Crystal & System & Functional & Remark & Result \\
\hline
O-site N in amorphous In-Ga mixed oxide ([In]:[Ga] = 1:1) & mean over 5 sites with 1 In + 3 Ga around the defect's anion, Fermi level at the conduction band minimum, against ½N2 and ½O2 & HSE06 & a learned potential made the glass; not checked against measurements, and a related check on crystals missed & formation energy (charge -1) 3.84 eV \\
SiBr$_{2}$Cl adspecies on the Si termination of Mo$_{5}$Si$_{3}$(110) & - & rev-vdW-DF2 & this method missed its lab check & formation energy (against HCl(g), SiH4(g), HBr(g) and H2(g)) -3.60 eV \\
CCHC(CC)CHCHCC adsorbed on O-precovered Ru(0001) with 9.8 O atoms per nm² & 1.02 nm² cell & r2SCAN+rVV10//rev-vdW-DF2 & the same calculation in rev-vdW-DF2 missed its lab check on clean surfaces; the layer rearranges into a higher form than its reference, and a lower one may exist; an adsorbed state may be short-lived & formation energy (against CH4(g) and H2(g)) 15.11 eV; change in adsorption energy from the clean surface (positive if weaker) 4.16 eV \\
SiFCH$_{3}$ adsorbed on the Si-terminated C54 TiSi$_{2}$(111) surface & - & RPBE//rev-vdW-DF2 & the same calculation in rev-vdW-DF2 missed its lab check & formation energy (against CH4(g), SiH4(g), HF(g) and H2(g)) -0.67 eV \\
H2O/2OH defect from one additional water molecule in reduced-density a-InGaZnO$_{4}$ (5.24 g/cm³) & mean over sites beside voids, Fermi level at the conduction band minimum, against water vapour & HSE06 & a learned potential made the glass; not checked against measurements, and a related check on crystals missed; without dispersion & formation energy (charge 0, as two hydroxyls) -1.03 eV; formation energy (charge 0, as a whole molecule) -0.75 eV \\
P2 on Al/Co-terminated CoAl(110) & - & RPBE//rev-vdW-DF2 & the same calculation in rev-vdW-DF2 missed its lab check & formation energy (against PH3(g) and H2(g)) -1.71 eV \\
interstitial H near the interface of SiO$_{2}$ with the polar 4H-SiC faces, (0001) and (000-1) & 4.1 Å into the amorphous SiO2 from interface 2, the C face, (000-1), of 4H-SiC against SiO2, bonded to 1 O at charge +1, bonded to 1 Si at charge -1, Fermi level at the VBM of 4H-SiC, against H2 molecules & HISS & one site in one model; not checked against measurements & formation energy (charge +1) -1.78 eV; formation energy (charge 0) 2.32 eV; formation energy (charge -1) 4.93 eV \\
MoO/Mo(111) adsorption system & - & optB88-vdW//rev-vdW-DF2 & the same calculation in rev-vdW-DF2 missed its lab check & formation energy (against Mo(s), H2O(g) and H2(g)) -1.41 eV \\
OH(ads) on CH-precovered Ir(111) with a CH areal density of 7.8 × 10^14 cm⁻² & 1.03 nm² cell & optB88-vdW//rev-vdW-DF2 & the same calculation in rev-vdW-DF2 missed its lab check on clean surfaces & formation energy (against H2O(g) and H2(g)) 0.19 eV; change in adsorption energy from the clean surface (positive if weaker) 0.01 eV \\
fluorine interstitial (F_i) in amorphous Ga$_{2}$O$_{3}$ & at a site where it rests at charge -1 as a fluoride ion, with F bonded to Ga at 1.96 Å, Ga at 2.24 Å, Fermi level at the conduction band minimum, against ½F2 & HSE06 & a learned potential made the glass; not checked against measurements; one site in one model & formation energy (charge -1) -4.12 eV \\
PF adspecies on the Al termination of RuAl(100) & - & rev-vdW-DF2 & this method missed its lab check; some starts fell apart, so it may be short-lived & formation energy (against HF(g), PH3(g) and H2(g)) -1.13 eV \\
adsorbed Al(CH$_{3}$) on NiAl(110) (mixed Al/Ni termination, Cl precoverage 7.5 nm⁻²) & 0.94 nm² cell & r2SCAN+rVV10//rev-vdW-DF2 & the same calculation in rev-vdW-DF2 missed its lab check on clean surfaces & formation energy (against Al(s), CH4(g) and H2(g)) -0.98 eV; change in adsorption energy from the clean surface (positive if weaker) -0.59 eV \\
interstitial molecular O$_{2}$ in amorphous gallium zinc oxide (Ga:Zn = 1:5) & at a site beside a void where it rests at charge 0 as a triplet O2 molecule, with O bonded to Zn at 2.44 Å, and O bonded to Zn at 2.40 Å, Fermi level at the conduction band minimum, against O2 gas & HSE06 (relaxed in HSE06) & a learned potential made the glass; not checked against measurements, and a related check on crystals missed; without dispersion; one site in one model & formation energy (charge 0) 1.25 eV; formation energy (charge -2) -0.74 eV \\
Rh(cyclo[CH2CHCHCHCHCH])(EtCp) adsorbed on Rh(211) & - & rev-vdW-DF2 & this method missed its lab check; a bond is so stretched that an adsorbate may be little more than its pieces; some starts fell apart, so it may be short-lived & formation energy (against Rh(s), CH4(g) and H2(g)) 8.96 eV \\
N_O in amorphous In-Ga-Zn-O (In:Ga:Zn = 3:2:1) & at an O site originally bonded to Ga at 1.91 Å, In at 2.17 Å, In at 2.21 Å, Zn at 2.24 Å, Fermi level at the conduction band minimum, against ½N2 and ½O2 & HSE06 (relaxed in HSE06) & a learned potential made the glass; not checked against measurements, and a related check on crystals missed; one site in one model & formation energy (charge +1) 5.80 eV; formation energy (charge 0) 4.73 eV; formation energy (charge -1) 3.78 eV \\
Mo(N(CH3)2)3 adsorbed on Si-terminated hexagonal MoSi2(10-11) & - & optB88-vdW//rev-vdW-DF2 & the same calculation in rev-vdW-DF2 missed its lab check & formation energy (against Mo(s), CH4(g), NH3(g) and H2(g)) 4.19 eV \\